Simulation summary

| crystal | case | functional | remark | saturation coverage (until sites run out or further molecules gain over 1.1 eV less than the first) [molecules per nm²] |
|---|---|---|---|---|
| amorphous HfO2 with 6.7 OH per 100 Å² of surface | inhibitor layer of (3-aminopropyl)triethoxysilane (bound by APTES + H* → SiC7H18NO2* + C2H6O), 1.19 nm² supercell | r2SCAN+rVV10 | this method missed its lab check on layers' densities and losses; one patch of a glass that a learned potential made | 1.7 |